Simulation summary

r²SCAN gives MnInCrSe$_{3}$ (Cmcm) a theoretical band gap of 0.00 eV.
r2SCAN+rVV10 predicts that ordered YTe$_{0.25}$Se$_{0.75}$ (P6$_{3}$/mmc) has a shear modulus of 37.1 GPa, a Young's modulus of 96.7 GPa, a Poisson ratio of 0.30, a density of 6.00 g/cm³, a hydrostatic bulk modulus of 81.2 GPa and a universal anisotropy index of 1.4.